Calculations on the aqueous cleavage of the Si-C bond of Si(OSiH3)(OH)2-CH3 (a cluster model of a low-k organosilicate) by water (helped by ethylenediamine) (3 further explicit waters, etchant at 1 mol/L, associative path) with ωB97M-V/SMD//B3LYP-D4 (remark: this method missed its lab check) yield an effective activation Gibbs energy at 25 °C (maximum rise above the lowest preceding minimum, reactants included) of 147.9 kJ mol⁻¹, a per-bond log10 TST rate (rate in s⁻¹) for 1 M etchant at T = 25 °C of -13.1 and a log_10 of the per-bond second-order Eyring rate constant (M⁻¹ s⁻¹) at 25 °C in the dilute limit of -13.1.